Calculations on MoCl5 adsorbed on a full inhibitor layer of pivalic acid (bound by tBuCOOH → C5H9O2* + ½ H2; 3.9 per nm²), less one molecule per cell, on clean TiN(100) (cell footprint 1.78 nm²) with transition-state theory on optB88-vdW//r²SCAN+rVV10 (remark: not checked against measurements; each molecule is taken to wait as the bound ion; the adsorbed precursor is ionized, so this holds only at about one per cell; with estimated vibrations) yield an Arrhenius activation energy of molecular desorption at 400 °C of 1.40 eV, a 250 °C rate constant for desorption as the intact molecule, as log10(k/s⁻¹) of 3.3, a 400 °C rate constant for desorption as the intact molecule, as log10(k/s⁻¹) of 6.4 and a 550 °C rate constant for desorption as the intact molecule, as log10(k/s⁻¹) of 8.3. Calculations on bis(ethylcyclopentadienyl)ruthenium adsorbed on methylated amorphous SiO2 (a model of SiOCH), with 2.8 Si-CH3 and 1.4 OH per nm² (1.45 nm² cell) with transition-state theory on HSE06-D3(BJ)//r²SCAN+rVV10 (remark: not checked against measurements; one patch of a glass that a learned potential made; the slab may have a lower form) yield an Arrhenius activation energy of molecular desorption at 250 °C of 0.86 eV, a 150 °C rate constant for desorption as the intact molecule, as log10(k/s⁻¹) of 7.0, a 250 °C rate constant for desorption as the intact molecule, as log10(k/s⁻¹) of 9.0, a 350 °C rate constant for desorption as the intact molecule, as log10(k/s⁻¹) of 10.3 and a 450 °C rate constant for desorption as the intact molecule, as log10(k/s⁻¹) of 11.2. With transition-state theory on rev-vdW-DF2//r²SCAN+rVV10, we obtain for bis(cyclopentadienyl)dihydridomolybdenum adsorbed on β-Si3N4(0001) with 6.0 OH and 6.0 NH per nm² (1.50 nm² cell) (remark: not checked against measurements; the slab has a lower form) an Arrhenius activation energy of molecular desorption at 250 °C of 0.61 eV, a 150 °C rate constant for desorption as the intact molecule, as log10(k/s⁻¹) of 9.9, a 250 °C rate constant for desorption as the intact molecule, as log10(k/s⁻¹) of 11.4, a 350 °C rate constant for desorption as the intact molecule, as log10(k/s⁻¹) of 12.3 and a 450 °C rate constant for desorption as the intact molecule, as log10(k/s⁻¹) of 12.9. Calculations on bis(ethylbenzene)molybdenum adsorbed on a full inhibitor layer of aniline (bound by aniline → C6H6N* + ½ H2; 2.6 per nm²) on clean Mo(110) (cell footprint 1.54 nm²) with transition-state theory on rev-vdW-DF2//r²SCAN+rVV10 (remark: not checked against measurements; a structure isn't fully relaxed; with estimated vibrations) yield an Arrhenius activation energy of molecular desorption at 250 °C of 0.69 eV, a 150 °C rate constant for desorption as the intact molecule, as log10(k/s⁻¹) of 10.2, a 250 °C rate constant for desorption as the intact molecule, as log10(k/s⁻¹) of 11.8 and a 350 °C rate constant for desorption as the intact molecule, as log10(k/s⁻¹) of 12.8. Calculations on HfCl4 adsorbed on a full inhibitor layer of acetylacetone (enol) (bound by Hacac + OH* → C5H7O2* + H2O; 3.6 per nm²) on amorphous Al2O3 with 7.2×10¹⁴ OH/cm² (cell footprint 1.11 nm²) with transition-state theory on rev-vdW-DF2//r²SCAN+rVV10 (remark: not checked against measurements; one patch of a glass that a learned potential made; the slab has a lower form; with estimated vibrations) yield an Arrhenius activation energy of molecular desorption at 250 °C of 1.34 eV, a 150 °C rate constant for desorption as the intact molecule, as log10(k/s⁻¹) of 1.1, a 250 °C rate constant for desorption as the intact molecule, as log10(k/s⁻¹) of 4.1 and a 350 °C rate constant for desorption as the intact molecule, as log10(k/s⁻¹) of 6.2. With transition-state theory on optB88-vdW//r²SCAN+rVV10, we obtain for (cyclopentadienyl)trimethoxohafnium adsorbed on a full inhibitor layer of butanethiol (bound by BuSH → C4H9* + S* + ½ H2; 2.7 per nm²), less one molecule per cell, on clean W(110) (cell footprint 1.48 nm²) (remark: not checked against measurements; with estimated vibrations) an Arrhenius activation energy of molecular desorption at 250 °C of 1.04 eV, a 150 °C rate constant for desorption as the intact molecule, as log10(k/s⁻¹) of 5.9, a 250 °C rate constant for desorption as the intact molecule, as log10(k/s⁻¹) of 8.3 and a 350 °C rate constant for desorption as the intact molecule, as log10(k/s⁻¹) of 9.9. Calculations on bis(cyclopentadienyl)ruthenium adsorbed on a full inhibitor layer of pyridine (bound by pyridine → pyridine*; 2.5 per nm²) on clean Ru(0001) (cell footprint 1.57 nm²) with transition-state theory on optB88-vdW//r²SCAN+rVV10 (remark: not checked against measurements; with estimated vibrations) yield an Arrhenius activation energy of molecular desorption at 250 °C of 0.74 eV, a 150 °C rate constant for desorption as the intact molecule, as log10(k/s⁻¹) of 7.4, a 250 °C rate constant for desorption as the intact molecule, as log10(k/s⁻¹) of 9.1 and a 350 °C rate constant for desorption as the intact molecule, as log10(k/s⁻¹) of 10.3. Calculations on pyridine adsorbed on amorphous WO3 with 4.1 OH/nm² (model of the native oxide on W) (cell footprint 1.46 nm²) with transition-state theory on optB88-vdW//r²SCAN+rVV10 (remark: not checked against measurements; one patch of a glass that a learned potential made) yield an Arrhenius activation energy of molecular desorption at 250 °C of 1.14 eV, a 150 °C rate constant for desorption as the intact molecule, as log10(k/s⁻¹) of 3.7, a 250 °C rate constant for desorption as the intact molecule, as log10(k/s⁻¹) of 6.3, a 350 °C rate constant for desorption as the intact molecule, as log10(k/s⁻¹) of 8.1 and a 450 °C rate constant for desorption as the intact molecule, as log10(k/s⁻¹) of 9.3.